Calculated properties

compound & symmetry & system & method & remark & highest optical phonon frequency at Γ [cm^-1] \\
\hline
Cd2HgS3 & I-4m2 & +1% biaxial strain in the (001) plane & r2SCAN meta-GGA & without LO-TO splitting & 278 \\
GaTe & - & sheet & DFT (PBEsol) & without LO-TO splitting & 285 \\
InGa$_4$AlN$_6$ & #8 & - & PET-OMat-S (machine-learned potential) & without LO-TO splitting & 700 \\
WMoO$_6$ & #103 & - & r2SCAN meta-GGA & without LO-TO splitting & 1053 \\
SnWO$_5$ & #6 & - & PET-OMAD-S (machine-learned potential) & without LO-TO splitting & 873 \\
lead metastannate & #38 & - & CHGNet 0.3.0 (machine-learned potential) & without LO-TO splitting & 542 \\
CoNiCu & #156 & - & EAM (force field) & without LO-TO splitting & 271 \\
Al$_2$AsSb & #160 & - & SevenNet-0 (machine-learned potential) & without LO-TO splitting & 313 \\
TiNbRu$_2$ & #225 & at 10 GPa & r2SCAN meta-GGA & without LO-TO splitting & 233 \\
rubidium auride & #221 & on the lattice of CsAu & CHGNet 0.3.0 (machine-learned potential) & without LO-TO splitting & 26 \\
SnSi$_9$ & #160 & - & DFT (PBE) & without LO-TO splitting & 486 \\
La$_2$GeCl$_2$ & #166 & - & MACE-MPA-0+D3(BJ) (machine-learned potential) & without LO-TO splitting & 214 \\